Q: What does PET-MAD-S 1.6 (machine-learned potential) give for orthorhombic CaCu2Mg5 (space group Immm, no. 71)?
A: The shear modulus (Hill average) is 19.36 GPa, the Young's modulus (Hill average) is 50.14 GPa, the Poisson's ratio (Hill average) is 0.295, the longitudinal speed of sound in a polycrystal is 4.910 km/s, the transverse speed of sound in a polycrystal is 2.648 km/s and the elastic Debye temperature is 315.5 K.

Q: What does PET-OMat-S (machine-learned potential) give for orthorhombic Al6Co4NiRh (space group Imm2, no. 44)?
A: The shear modulus (Hill average) is 76.21 GPa, the Young's modulus (Hill average) is 199.1 GPa, the highest zone-centre vibration of the computed cell is 380.6 cm⁻¹, the energy of mixing from Rh5NiAl6 and Co5NiAl6 in the Immm structure is 10.95 meV/atom, the Poisson's ratio (Hill average) is 0.306 and the longitudinal speed of sound in a polycrystal is 6.515 km/s.